According to LAK + Landauer transport, N at the Σ19 (116)[1-10] symmetric tilt grain boundary in bcc W (interstitial, 1.62 solute atoms per nm²) (remark: the same calculation in r2SCAN missed its lab check on pure metals' clean boundaries; may not be converged) has a specific resistance added to the clean boundary's of -0.25 fΩ m², a specific resistance of 1.32 fΩ m², a mean electron reflection probability of 50.6 % and a Landauer conductance per area of 0.3824 ×10¹⁵ S/m².
At the LAK + Landauer transport level, Sn substitutionals on Si sites at the (113) TB in C54 TiSi2 (1.4 solute atoms per nm², with a the shortest axis and c the longest) (remark: the same calculation in r2SCAN missed its lab check on pure metals' clean boundaries; may not be converged) shows a specific resistance added to the clean boundary's of 0.080 fΩ m², a specific resistance of 1.74 fΩ m², a mean electron reflection probability of 51.3 % and a Landauer conductance per area of 0.2943 ×10¹⁵ S/m².
At the LAK + Landauer transport level, H at the Σ11 STGB (boundary plane (332), tilt axis [1-10]) in fcc Cu (interstitial, 3.34 solute atoms per nm²) (remark: the same calculation in r2SCAN missed its lab check on pure metals' clean boundaries; may not be converged) shows a specific resistance added to the clean boundary's of 0.086 fΩ m², a specific resistance of 0.272 fΩ m², a mean electron reflection probability of 23.4 % and a Landauer conductance per area of 0.8589 ×10¹⁵ S/m².
At the PBEsol + Landauer transport level, a symmetric Σ5 [001] tilt grain boundary on the (210) plane of CsCl-type NiAl containing Si in place of Al (5.45 solute atoms per nm²) (remark: the same calculation in r2SCAN missed its lab check on pure metals' clean boundaries; may not be converged) shows a specific resistance added to the clean boundary's of 0.129 fΩ m², a specific resistance of 0.912 fΩ m², a mean electron reflection probability of 48.2 % and a Landauer conductance per area of 0.5290 ×10¹⁵ S/m².